DFT results

1. Th2AsTe2 (P-3m1): r2SCAN+rVV10 bulk modulus 34 GPa
2. Nb5V2 (I4/mmm): DFT (PBEsol) bulk modulus 183 GPa